Computed values

When the Ag-F pair (Ag on Cu's site and F on Cu's site) in Cu (Fm-3m) (108-site supercell, 3.02 Å apart, on lattice sites 3.57 Å apart, sharing 4 host neighbours) is calculated with DFT-r2SCAN, the shortest F-Cu distance is 2.21 Å and the displacement of F off the lattice site is 0.57 Å.